Simulation summary

| Crystal | Space group | Case | Method | EA [eV] |
|---|---|---|---|---|
| NiGeO3 | R-3 | (0001)-oriented surface, top layer Ni, then 3 O, from the bulk band edges | r²SCAN+U | 2.06 |
| high-temperature tetragonal La2CuO4 | - | (101)-oriented surface, top layer O, then La, from the bulk band edges | r²SCAN | 2.52 |
| rocksalt CaS | - | (110)-oriented surface, top layer CaS, then CaS, from the bulk band edges | HSE06 | 2.06 |
| Ba3P4 | Fdd2 | (010)-oriented surface, top layer BaP, then BaP2, from the bulk band edges | HSE06 | 2.19 |